Au1 Mg1 Sb1 (space group I-4m2), -2% biaxial strain in the (001) plane; optB88-vdW; DOS within ~0.4 eV of EF 0.171 states/eV per atom
La3 Pd12 Ti1 (space group P4/mmm), neutral palladium monovacancy (VPd) (site 1 of 5), 32-site supercell; GGA-PBEsol; DOS within ~0.4 eV of EF 0.299 states/eV per atom
Pt3 Se5 Te3 Zr1 (space group P3m1); DFT-LDA; DOS within ~0.4 eV of EF 0.348 states/eV per atom
Mg2Pt6B (space group Fm-3m), Ag substituting for Mg, 1 in 8; HSE; DOS within ~0.4 eV of EF 0.412 states/eV per atom
Mn5 Ni1 (space group P-62m), aluminum on the nickel site (AlNi), 16.7% Al-doped; HSE12s (remark: doubtful: the cells may differ in a second way, such as a distortion that only some of them made, so their differences needn't come from the stated change); DOS within ~0.4 eV of EF 0.607 states/eV per atom
Fe9 S4 Se4 (space group I4/mmm); GGA-PBEsol (remark: doubtful); DOS within ~0.4 eV of EF 1.041 states/eV per atom; electron spin polarization in an energy window around EF -55.78 %; maximum site-projected spin moment 1.189 Bohr magnetons
Ba2SrCa (space group P4mm); GGA-PBEsol; DOS within ~0.4 eV of EF 1.386 states/eV per atom
CrIr2Rh (space group Amm2), neutral H interstitial, 32-atom cell; r2SCAN+rVV10; DOS within ~0.4 eV of EF 0.863 states/eV per atom; electron spin polarization in an energy window around EF 32.29 %; total spin magnetic moment of the cell 8.884 Bohr magnetons; maximum site-projected spin moment 2.265 Bohr magnetons
Ca2 Sr1 Zn2 (space group P4/mbm); HSE; DOS within ~0.4 eV of EF 0.618 states/eV per atom
Br1 La5 Sb3 (space group P63/mcm), neutral antimony monovacancy (VSb), 36-site supercell; v2-sregTM; DOS within ~0.4 eV of EF 0.850 states/eV per atom
Ba2 Ge4 Pd1 Pt3 (space group P-4m2), neutral germanium monovacancy (VGe) (site 3 of 3), 30-site supercell; r²SCAN; DOS within ~0.4 eV of EF 0.441 states/eV per atom
Ta4AlC3 (space group P63/mmc), O substituting for C (site 2 of 2), 16.7% O; rev-vdW-DF2 (remark: doubtful: the cells may differ in a second way, such as a distortion that only some of them made, so their differences needn't come from the stated change); DOS within ~0.4 eV of EF 0.358 states/eV per atom